First-principles data

Calculations on a substitutional carbon impurity at the gallium site in AsGa (q = +1, without phonon-carrier scattering) with r²SCAN + T-matrix and Boltzmann transport (remark: this method missed its lab check on dopants that give free carriers; the defect's scattering is probably a little low) yield a lattice thermal conductivity at 300 K (1e17 defects/cm³) of 42.5 W/(m K), a lattice thermal conductivity at 300 K (1e18 defects/cm³) of 42.3 W/(m K), a lattice thermal conductivity at 300 K (1e19 defects/cm³) of 40.1 W/(m K), a lattice thermal conductivity at 300 K (1e20 defects/cm³) of 29.8 W/(m K) and a lattice thermal conductivity at 300 K (1e21 defects/cm³) of 15.1 W/(m K).

With B2GP-PLYP-D3(BJ)//ωB97X-D3(BJ), we obtain for the gas-phase dissociation GeCl3(OSiMe3) → GeCl3 + OSiMe3 (remark: not checked against measurements) a bond dissociation energy at 0 K of 4.56 eV.

Calculations on a single Cl-for-O substitution in a low-density model of amorphous InGaZnO4 at 5.24 g/cm³ (site-averaged, E_F at the CBM, relative to ½Cl2 and ½O2) with r2SCAN meta-GGA (remark: a learned potential made the glass; not checked against measurements; some of its traps are shallow in r2SCAN, and may ionise in a larger cell) yield a formation energy (charge -1) of 2.53 eV.

With harmonic transition-state theory on optB88-vdW//rev-vdW-DF2, we obtain for C2H2* → CHC* + H* on Al/Rh-terminated RhAl(110) (remark: the same calculation in rev-vdW-DF2 missed its lab check on barriers) a log10 of the forward rate constant in s⁻¹ (200 °C) of -0.9, a log10 of the forward rate constant in s⁻¹ (300 °C) of 1.8, a log10 of the forward rate constant in s⁻¹ (400 °C) of 3.7, a log10 of the backward rate constant in s⁻¹ (300 °C, per site at unit coverages) of 4.3 and a log10 of the reaction probability per collision from the gas (300 °C) of 0.0.

With RPBE//r²SCAN+rVV10, we obtain for the ligand transfer F* + SiHCl(CH3)2 → Cl* + SiHF(CH3)2, which hands Cl to a top In atom (originally bonded to 3 O and 3 F) on F-terminated bixbyite In2O3(111) (3.4 F nm⁻²) (lateral cell area of 1.78 nm²) (remark: not checked against measurements) an adsorption energy before reaction (negative if bound) of 0.37 eV, a reaction energy (from the separated reactants to the separated products) of -0.51 eV, a reaction energy (from the separated reactants to the adsorbed products, before desorption) of -0.23 eV and a desorption energy of the gaseous product of -0.29 eV.

With transition-state theory with Eckart tunneling on PBE0-D3(BJ)//ωB97X-D3(BJ), we obtain for the gas-phase silylation TaCl5 + Si2Cl6 → Ta(SiCl3)Cl4 + SiCl4 (remark: not checked against measurements; a far lower saddle may exist) a log10 of the rate constant in cm³ molecule⁻¹ s⁻¹ (100 °C, high-pressure limit) of -39.4, a log10 of the rate constant in cm³ molecule⁻¹ s⁻¹ (200 °C, high-pressure limit) of -34.4, a log10 of the rate constant in cm³ molecule⁻¹ s⁻¹ (300 °C, high-pressure limit) of -31.1 and a log10 of the rate constant in cm³ molecule⁻¹ s⁻¹ (400 °C, high-pressure limit) of -28.8.

With HSE06 ΔSCF on r²SCAN+rVV10 geometries, we obtain for a surface Zr atom (bonded to 6 O, and to N of the adsorbate; 1.2 Å below the adsorbate-free surface's top heavy atom) beside reacted trisilylamine (split into SiH3 (on O) and H6NSi2 (on Zr)) on clean m-ZrO2(-111) (at a coverage of 0.75/nm²) (remark: its lab check passed, but had no case like this; other products may be lower; less sure for a transition metal in a compound) a core-level Zr 3d5/2 binding-energy shift (relative to the substrate's own line) of -0.29 eV.

With LAK ΔSCF on r²SCAN geometries, we obtain for an In atom (neighbours O at 2.06, 2.14, 2.14, 2.25 and 2.27 Å; H at 1.95 Å; nearest metal In at 3.20 Å; 1.95 Å from the defect) at an O vacancy holding two H (charge 0; as two H on metals; the missing O was bonded to 3 In and 1 Zn; nearest metals In at 2.1 Å, In at 2.1 Å, In at 2.1 Å, In at 3.3 Å and In at 3.8 Å) in amorphous phase of In-Ga-Zn-O with 4:1:1 cation stoichiometry (remark: not checked against measurements; a learned potential made the glass; includes a lasting rearrangement of the glass) a core-level In 3d binding-energy shift (relative to its element's mean in the defect-free film) of -0.55 eV.

Calculations on an N atom (in C6H18N3Zr; bonded to 2 C and Zr, and to Al of the surface; one of 2 alike) of reacted ZrCp(NMe2)3 (split into C6H18N3Zr (on Al and O) and C5H5 (on Al)) on pristine (0001) facet of α-phase Al2O3 (at a coverage of 0.73/nm²) with r²SCAN ΔSCF on r²SCAN+rVV10 geometries (remark: not checked against measurements; other products may be lower) yield a core-level N 1s binding-energy shift (relative to N bonded to 2 C and Zr in gaseous ZrCp(NMe2)3) of 0.86 eV, an initial-state part of the N 1s shift (relative to N bonded to 2 C and Zr in gaseous ZrCp(NMe2)3) of 1.34 eV and a final-state (screening) part of the N 1s shift (relative to N bonded to 2 C and Zr in gaseous ZrCp(NMe2)3) of -0.48 eV.

Calculations on a loss peak (mostly the symmetric C-H stretch of CH3 bonded to N) in the infrared difference spectrum (after less before, reacting groups only, field normal to the surface, 20 cm-1 line width) of the step O-H* + O-Hf(C5H5)(NMe2)2* → (O)2Hf(C5H5)(NMe2)* + HNMe2 (earlier: HfCp(NMe2)3 binds at O-H and loses NMe2 as HNMe2) on a-SiO2 terminated by OH at an areal density of 4.1 nm⁻² (lateral cell size 1.5 nm²) with r²SCAN+rVV10 (remark: such values missed their lab check in r2SCAN+rVV10; one small patch, and a learned potential made the glass; the product may have lower forms) yield a harmonic wavenumber of 2940 cm-1.

With DD-PBE0 on HSE06 geometries, we obtain for niobium at a substitutional site in Si (charge -1, spin 1, about Td symmetry, nucleus: Nb with 4 Si at 2.50 Å, part of the defect and with the most spin) (remark: transition-metal guests' couplings missed their lab check; much of the isotropic part may be the PAW potential's error; the PAW potential put a test molecule's isotropic part far off; the orbital term is left out, and may be large) an isotropic ⁹³Nb hyperfine coupling a of -9.70 MHz.

With harmonic transition-state theory on rev-vdW-DF2, we obtain for H elimination from adsorbed cyclo[CH2CH2CH2CH2CH] to adsorbed cyclo[CH2CH2CH2CHCH] plus adsorbed H on the Si-terminated NbSi2(10-12) surface (remark: this method missed its lab check on barriers) a log10 of the forward rate constant in s⁻¹ (200 °C) of 2.4, a log10 of the forward rate constant in s⁻¹ (300 °C) of 4.2, a log10 of the forward rate constant in s⁻¹ (400 °C) of 5.5 and a log10 of the backward rate constant in s⁻¹ (300 °C, per site at unit coverages) of 5.0.

Calculations on gaseous CrO2Cl⁻ (triplet, anion of: chlorodioxochromium) with ωB97X-D3(BJ) yield a Cr-O distance (center to ligand) of 1.602 Å, a Cr-Cl distance of 2.271 Å, a Cl-Cr-O angle of 117 degrees and a O-Cr-O angle of 126 degrees.

Calculations on gaseous HfCl4(NCMe) (name: (acetonitrile)tetrachlorohafnium) with ωB97M-V without VV10//ωB97X-D3(BJ) yield a dipole moment of 9.13 D.

Calculations on a Ga dangling bond back-bonded to three N atoms near the Al2SiO5/GaN(0001) interface (0.9 Å into the GaN from interface 1, the Ga face, (0001), of GaN against Al2SiO5, total charge 0, reaction: Ga• + H2 → Ga-H + H) with HISS (remark: one path at one site in one model; the end was held apart, and is no minimum; the released atom ends up bonded, not free; not checked against measurements) yield an energy of the final state relative to the neutral dangling bond alone and H2 in the gas of 1.49 eV.

With optB88-vdW//r²SCAN+rVV10, we obtain for the reaction Ti(NMe2)4 → Ti(NMe2)3* + NMe2* (Ti(NMe2)4 = tetrakis(dimethylamido)titanium) at a full inhibitor layer of butanethiol (bound by BuSH → C4H9S* + ½ H2; 5.7 per nm²) on clean (0001) surface of ruthenium (lateral cell area: 1.57 nm²) (remark: not checked against measurements; a surface atom is drawn up, over an unknown barrier; the top may be a constrained point on the way into the layer) a transition-state energy (relative to the separated reactants) of 6.54 eV and a shift of the transition-state energy by the inhibitor (inhibited less uninhibited surface, each at its best site) of 8.82 eV.